SiGe3 (P-4m2) was studied in PBEsol, where its elastic Debye temperature θD equals 397.1 K.
Within r²SCAN, BAl3Sb4 (Pmm2, no. 25) (at a pressure of 4.5 GPa) is found to have a N(E) within ~0.2 eV of EF of 0.331 states/eV per atom.
Within r²SCAN, Ga4PAs2Sb (Cm, no. 8) is found to have a theoretical band gap of 0.38 eV.
wurtzite MgTe (P63mc) was studied in SevenNet-l3i5 (machine-learned potential), where its Voigt–Reuss–Hill shear modulus equals 10.85 GPa, its VRH Young's modulus equals 29.19 GPa, its elastic stiffness constant C11 equals 45.98 GPa, its elastic stiffness constant C12 equals 25.41 GPa, its elastic stiffness constant C13 equals 22.68 GPa and its elastic stiffness constant C33 equals 49.18 GPa.
wurtzite aluminum arsenide (P6_3mc, no. 186) (biaxially strained by +3.6% in the (10-10) plane) was studied in PBEsol, where its minimum optical phonon frequency ω_min at the Γ point (imaginary modes negative) equals 72.11 cm⁻¹.
Within PBEsol, Pb2CaMoO6 (Fm-3m) (remark: doubtful) is found to have an orientationally averaged effective hole mass (harmonic average) of 1.876 m₀.
Within PET-MAD-S 1.6 (machine-learned potential), Sb4Se2STe3 (Cm, no. 8) (under biaxial strain of +4.5% in the (010) plane, other dimensions fixed) (remark: doubtful: it relaxed to a cell whose proportions differ from the given one's by over 8%) is found to have a ΔE vs. the undeformed cell of 12.43 meV per atom and an average in-plane stress (σxx + σyy)/2 (tensile > 0) of 1.203 GPa.
Al3P2As (Imm2) was studied in GFN1-xTB (tight binding) (remark: without LO-TO splitting), where its ω_max(Γ) equals 402 cm⁻¹.